amorphous SiOₓ with x = 1.75 (modelled as Si40O70), reaction Si-O + NH3 → Si-NH2 + H-O of one molecule with one Si-O bond, at one 1.63 Å bond picked for a low product, with the attacked Si bonded to 4 O, and the leaving O to 2 Si at an angle of 139° to the bond / rev-vdW-DF2 on r2SCAN+rVV10 geometries (remark: barely checked against measurements; the glass is a bond-switching model; probably about 0.2 eV too low, to judge by coupled cluster on molecules) / transition-state energy relative to the gas-phase molecule and pristine glass 0.59 eV / reaction barrier measured from the molecule's most stable state beside the bond 0.93 eV
clean Ru(0001), reaction [C5H9O2]* + Hf(NMe2)4 → NMe2* + [C5H9O2]Hf(NMe2)3* (Hf(NMe2)4 = tetrakis(dimethylamido)hafnium) at a full inhibitor layer of pivalic acid (bound by tBuCOOH → C5H9O2* + ½ H2; 3.8 per nm²), lateral cell area: 1.57 nm² / optB88-vdW//r2SCAN+rVV10 (remark: not checked against measurements) / energy of the transition state with respect to the separated reactants 1.69 eV / activation energy E_a referenced to the adsorbed state 2.57 eV
hydroxylated monoclinic ZrO2(-111) with 4.5 bridging OH nm⁻², reaction O-H* + Hf(NO3)4 → O-Hf(NO3)3* + HNO3, lateral cell area: 1.33 nm² / optB88-vdW//r2SCAN+rVV10 (remark: r2SCAN+rVV10 missed its lab check on barriers; a higher saddle may lie on the way; a lower path may exist; the saddle may be that of another motion) / energy of the transition state with respect to the separated reactants -1.89 eV
amorphous SiO2 with 4.1 OH per nm², reaction O-H* + Mo(C6H6)2 → O-Mo(C6H6)(C6H6·H)* at a full inhibitor layer of (dimethylamino)trimethylsilane (bound by SiMe3(NMe2) + H* → SiC3H9* + C2H7N; 2.8 per nm²), 1.45 nm² cell / ωB97M-V//r2SCAN+rVV10 (remark: not checked against measurements; a spectator ligand has slipped on or left its metal; a structure isn't fully relaxed; one patch of a glass that a learned potential made; the slab has a lower form) / energy of the transition state with respect to the separated reactants 2.93 eV / E_TS(inhibited) − E_TS(uninhibited), each at its best site 2.86 eV / reaction energy from the separated reactants to the adsorbed products 1.73 eV
clean Pt(111), reaction Hf(MeCp)2Me2 → Hf(MeCp)2Me* + Me* (Hf(MeCp)2Me2 = dimethylbis(methylcyclopentadienyl)hafnium), lateral cell area: 1.07 nm² / RPBE//r2SCAN+rVV10 (remark: r2SCAN+rVV10 missed its lab check on barriers; its electronic state is in doubt) / energy of the transition state with respect to the separated reactants 1.50 eV
borophosphosilicate glass with three B and two P to 14 Si (modelled as Si28B6P4O75), reaction P=O + NH3 → P(NH2)-OH of one molecule with one P=O bond, at one 1.45 Å bond picked as typical, with the attacked P bonded to O at 1.45, O at 1.57, O at 1.57 and O at 1.60 Å, and the double bond's O to 1 P / r2SCAN on r2SCAN+rVV10 geometries (remark: barely checked against measurements; the glass is a bond-switching model; probably about 0.2 eV too low, to judge by coupled cluster on molecules) / transition-state energy relative to the gas-phase molecule and pristine glass 1.69 eV
amorphous Al2O3 surface bearing 7.2 OH groups per nm², reaction O-H* + MoO2Cl2 → O-MoO2Cl* + HCl at a full inhibitor layer of bis(dimethylamino)dimethylsilane (bound by SiMe2(NMe2)2 + H* → SiC4H12N* + C2H7N; 1.8 per nm²), less one molecule per cell,, lateral cell area: 1.11 nm² / ωB97M-V//r2SCAN+rVV10 (remark: not checked against measurements; one patch of a glass that a learned potential made; the slab has a lower form) / energy of the transition state with respect to the separated reactants -0.59 eV / activation energy E_a referenced to the adsorbed state 0.81 eV / reaction energy from the separated reactants to the adsorbed products -1.24 eV / net reaction energy with reactants and products at infinite separation -0.79 eV
clean W(110), reaction [C2H3O2]* + MoO2Cl2 → Cl* + [C2H3O2]MoO2Cl* at a full inhibitor layer of acetic acid (bound by AcOH → C2H3O2* + ½ H2; 7.4 per nm²), lateral cell area: 1.48 nm² / rev-vdW-DF2//r2SCAN+rVV10 (remark: not checked against measurements; an unconfirmed saddle) / energy of the transition state with respect to the separated reactants 1.45 eV
clean Mo(110), reaction MoOF4 → MoOF3* + F* at a full inhibitor layer of butanethiol (bound by BuSH → C4H9S* + ½ H2; 5.9 per nm²), lateral cell area: 1.54 nm² / r2SCAN+rVV10 (remark: not checked against measurements; from a constrained structure, not a true saddle; the inhibitors move aside, over an unknown barrier; the top may be a constrained point on the way into the layer) / energy of the transition state with respect to the separated reactants 0.13 eV
a-Si3N4 surface bearing 4.3 NH2 groups and 4.3 NH groups per nm², reaction [C7H5O2]* + HfCl4 → Cl* + [C7H5O2]HfCl3 at a full inhibitor layer of benzoic acid (bound by PhCOOH + NH2* → C7H5O2* + NH3; 4.3 per nm²), less one molecule per cell,, lateral cell area: 1.16 nm² / r2SCAN+rVV10 (remark: not checked against measurements; its edge-sharing tetrahedra may be unusually reactive; one patch of a glass that a learned potential made; the slab has a lower form) / energy of the transition state with respect to the separated reactants 1.30 eV / activation energy E_a referenced to the adsorbed state 1.91 eV / reaction energy from the separated reactants to the adsorbed products 0.05 eV / net reaction energy with reactants and products at infinite separation 0.30 eV
hydrogenated amorphous silicon carbonitride (a-SiCN:H, 39 at.% H, Si36N22C28H54 cell), reaction Si-N + H2O → Si-OH + H-N of one molecule with one Si-N bond, minimum over the sampled bonds of this type / r2SCAN on r2SCAN+rVV10 geometries (remark: barely checked against measurements; the glass is a bond-switching model; probably about 0.2 eV too low, to judge by coupled cluster on molecules) / transition-state energy relative to the gas-phase molecule and pristine glass 0.53 eV
clean (100)-oriented TiN surface, reaction Ru(chd)(CO)3 → C9H7O3Ru* + H* (by C-H scission, on the surface's metal atoms; Ru(chd)(CO)3 = tricarbonyl(1,3-cyclohexadiene)ruthenium) at a full inhibitor layer of butanal (bound by butanal → C4H7O* + ½ H2; 5.6 per nm²), less one molecule per cell,, lateral cell area: 1.78 nm² / r2SCAN+rVV10 (remark: not checked against measurements; its electronic state is in doubt) / energy of the transition state with respect to the separated reactants 1.61 eV / activation energy E_a referenced to the adsorbed state 2.24 eV / E_TS(inhibited) − E_TS(uninhibited), each at its best site 1.96 eV
organosilicate glass (SiCOH) with 25% of the bridging O atoms replaced by CH2 (Si32C16O48H32 supercell), reaction Si-C + H2 → Si-H + H-C of one molecule with one Si-C bond, 3-bond average, typical sites / rev-vdW-DF2 on r2SCAN+rVV10 geometries (remark: barely checked against measurements; the glass is a bond-switching model; probably about 0.2 eV too low, to judge by coupled cluster on molecules) / transition-state energy relative to the gas-phase molecule and pristine glass 2.95 eV / reaction barrier measured from the molecule's most stable state beside the bond 3.02 eV
clean Cu(111), reaction Ru(tmm)(CO)3 → Ru(tmm)(CO)2* + CO* (Ru(tmm)(CO)3 = tricarbonyl(trimethylenemethane)ruthenium) at a full inhibitor layer of aniline (bound by aniline → C6H6N* + ½ H2; 5.4 per nm²), less one molecule per cell,, lateral cell area: 1.48 nm² / optB88-vdW//r2SCAN+rVV10 (remark: not checked against measurements; a surface atom is drawn up, over an unknown barrier; from a constrained structure, not a true saddle) / energy of the transition state with respect to the separated reactants 2.42 eV / activation energy E_a referenced to the adsorbed state 3.06 eV / E_TS(inhibited) − E_TS(uninhibited), each at its best site 2.46 eV
OSG (SiCOH) with one methyl group per Si atom (modeled as Si22C22O33H66), reaction Si-O + HCl → Si-Cl + H-O of one molecule with one Si-O bond, one bond chosen as representative, 1.63 Å long, coordination 3 O + 1 C at the attacked Si and 2 Si at the leaving O, angle at that O 145° / PBE0-D3(BJ) on r2SCAN+rVV10 geometries (remark: barely checked against measurements; the glass is a bond-switching model; probably about 0.2 eV too low, to judge by coupled cluster on molecules) / transition-state energy relative to the gas-phase molecule and pristine glass 1.33 eV / reaction barrier measured from the molecule's most stable state beside the bond 1.82 eV
amorphous Si40C44H60 (SiC:H, [H] = 42 at.%), reaction Si-CH3 + H2 → Si-H + CH4 of one molecule with one Si-CH3 bond, at one 1.89 Å bond picked for a low transition state, with the attacked Si bonded to 3 C and 1 Si, and the leaving C to 3 H and 1 Si at angles of 107°, 107° and 119° to the bond / rev-vdW-DF2 on r2SCAN+rVV10 geometries (remark: barely checked against measurements; the glass is a bond-switching model; other bonds change too; probably about 0.2 eV too low, to judge by coupled cluster on molecules) / transition-state energy relative to the gas-phase molecule and pristine glass 2.58 eV / reaction barrier measured from the molecule's most stable state beside the bond 2.22 eV
amorphous HfO2 surface bearing 6.7 OH groups per nm², reaction O-[C4H12NSi]* + Hf(NMe2)4 → O-Hf(NMe2)3* + [C4H12NSi]NMe2 (Hf(NMe2)4 = tetrakis(dimethylamido)hafnium) at a full inhibitor layer of bis(dimethylamino)dimethylsilane (bound by SiMe2(NMe2)2 + H* → SiC4H12N* + C2H7N; 1.7 per nm²), lateral cell area: 1.19 nm² / ωB97M-V//r2SCAN+rVV10 (remark: not checked against measurements; a higher saddle may lie on the way; an unconfirmed saddle; one patch of a glass that a learned potential made; other bonds change too) / energy of the transition state with respect to the separated reactants 0.62 eV / activation energy E_a referenced to the adsorbed state 1.66 eV
a-SiO2 (1 OH per 6 Si, Si36O75H6 supercell), reaction Si-O + HF → Si-F + H-O of one molecule with one Si-O bond, one typical bond, r = 1.62 Å, θ(Si–O–Si) = 142°, nearest neighbors of attacked Si: 4 O, of leaving O: 2 Si / r2SCAN+rVV10 (remark: barely checked against measurements; the glass is a bond-switching model; probably about 0.2 eV too low, to judge by coupled cluster on molecules) / transition-state energy relative to the gas-phase molecule and pristine glass 0.78 eV / reaction barrier measured from the molecule's most stable state beside the bond 1.40 eV
amorphous Ta2O5 with 4.7 OH per nm², reaction O-H* + Ru(tmm)(CO)3 → O-Ru(CO)3(tmm·H)* (Ru(tmm)(CO)3 = tricarbonyl(trimethylenemethane)ruthenium) at a full inhibitor layer of acetic acid (bound by AcOH + OH* → C2H3O2* + H2O; 3.9 per nm²), less one molecule per cell,, 1.27 nm² cell / rev-vdW-DF2//r2SCAN+rVV10 (remark: not checked against measurements; one patch of a glass that a learned potential made; the slab has a lower form) / energy of the transition state with respect to the separated reactants 0.10 eV / activation energy E_a referenced to the adsorbed state 1.10 eV / E_TS(inhibited) − E_TS(uninhibited), each at its best site -0.23 eV / reaction energy from the separated reactants to the adsorbed products -0.55 eV
wurtzite CoO(0001) with 5.7 bridging OH per nm² (a model of native cobalt oxide), reaction Ru(EtCp)2 → C14H17Ru* + H* (by C-H scission, and then H2O leaves to the gas; Ru(EtCp)2 = bis(ethylcyclopentadienyl)ruthenium) at a full inhibitor layer of acetic acid (bound by AcOH + OH* → C2H3O2* + H2O; 5.7 per nm²), less one molecule per cell,, lateral cell area: 1.40 nm² / optB88-vdW//r2SCAN+rVV10 (remark: not checked against measurements; this method nearly closes the oxide's gap) / energy of the transition state with respect to the separated reactants 0.62 eV / activation energy E_a referenced to the adsorbed state 1.62 eV / E_TS(inhibited) − E_TS(uninhibited), each at its best site 0.65 eV / reaction energy from the separated reactants to the adsorbed products 0.49 eV / net reaction energy with reactants and products at infinite separation 1.66 eV
amorphous Si28B24N54C8H10 cell representing SiBCN with 8 at.% H, reaction B-C + HF → B-F + H-C of one molecule with one B-C bond, single site selected for low E_TS, d(B–C) = 1.59 Å, attacked B bonded to 2 N + 1 C, leaving C to 3 B + 1 Si at θ = 99°, 116°, 126° from this bond / r2SCAN+rVV10 (remark: barely checked against measurements; the glass is a bond-switching model; this glass's gap and easiest reactions may be those of defects; probably about 0.2 eV too low, to judge by coupled cluster on molecules) / transition-state energy relative to the gas-phase molecule and pristine glass 0.05 eV / reaction barrier measured from the molecule's most stable state beside the bond 0.87 eV
amorphous TiO2 surface bearing 4.1 OH groups per nm², reaction O-[C3H9Si]* + HfCl4 → O-HfCl3* + [C3H9Si]Cl at a full inhibitor layer of (dimethylamino)trimethylsilane (bound by SiMe3(NMe2) + H* → SiC3H9* + C2H7N; 3.4 per nm²), less one molecule per cell,, lateral cell area: 1.46 nm² / HSE06-D3(BJ)//r2SCAN+rVV10 (remark: not checked against measurements; one patch of a glass that a learned potential made) / energy of the transition state with respect to the separated reactants -0.16 eV / activation energy E_a referenced to the adsorbed state 1.77 eV / reaction energy from the separated reactants to the adsorbed products -1.08 eV / net reaction energy with reactants and products at infinite separation 0.04 eV
clean Co(0001), reaction Ru(C6H6)(chd) → C12H13Ru* + H* (by C-H scission; Ru(C6H6)(chd) = (benzene)(1,3-cyclohexadiene)ruthenium), lateral cell area: 0.84 nm² / optB88-vdW//r2SCAN+rVV10 (remark: r2SCAN+rVV10 missed its lab check on barriers; a higher saddle may lie on the way; crowded by its periodic images) / energy of the transition state with respect to the separated reactants -0.74 eV